DFT results

At the r2SCAN meta-GGA level, Hf₃TiN (C2/m, no. 12) shows a volume of 17.6 Å³/atom.
At the r2SCAN meta-GGA level, the (021) facet of Zr₂Au₃Al₄ (Cmce, no. 64) shows a work function of 4.53 eV.
According to r2SCAN, harmonic, Zr₂As₃Se (P4mm, no. 99) has a lowest optical phonon at Γ (negative if imaginary) by r2SCAN of 104 cm⁻¹, a highest phonon at Γ without the LO shift by r2SCAN of 235 cm⁻¹, a lowest phonon among the waves that double the cell (negative if imaginary) by r2SCAN of 55 cm⁻¹, a most imaginary phonon (negative, or 0 if there is none) by r2SCAN of 0 cm⁻¹, a top of the phonon spectrum by r2SCAN of 235 cm⁻¹ and a mean phonon frequency by r2SCAN of 163 cm⁻¹.
At the r2SCAN+U level, rhodonite (CaMn₄Si₅O₁₅) shows a formation energy of -2.85 eV/atom.
According to r2SCAN meta-GGA, Ti₄₇MnIn₁₆ (Cm, no. 8) (remark: the magnetic order is undecided) has a largest atomic moment of 3.86 μB, a magnetisation of 0.02 T, a size of the spin polarisation at Fermi level of 1 % and a lead of parallel spins over the best other order of 1 meV per magnetic atom.
At the HSE06 hybrid DFT level, TlGe3SbTe5 (Cm) shows a calculated least direct gap of 0.69 eV, a calculated band gap with spin-orbit coupling of 0.34 eV, a density of 6.40 g/cm³ and an energy above competing phases of 45 meV/atom.
According to r2SCAN+rVV10, FeIrO4 (I41md) has a formation energy of -1.22 eV/atom.
According to HSEsol, Cs₁₂Hg₁₁CdSb₁₂Se₃₆ (Cm, no. 8) has a formation energy of -0.62 eV/atom.
At the r2SCAN meta-GGA level, Sc2RhGa (Fm-3m) shows a bulk modulus of 116 GPa.
According to r2SCAN+rVV10, LaAgZnAs₂ (P3m1, no. 156) has a formation energy of -0.81 eV/atom.
At the r2SCAN meta-GGA level, the (010) facet of CdAlON (Pca2₁, no. 29) shows an ionization potential of 5.15 eV.
At the r2SCAN meta-GGA level, HfCoGa (P-62m) (remark: the magnetic order is undecided) shows a largest atomic moment of 0.90 μB, a magnetisation of 0.07 T, a size of the spin polarisation at Fermi level of 0.00 % and a lead of parallel spins over the best other order of -19 meV per magnetic atom.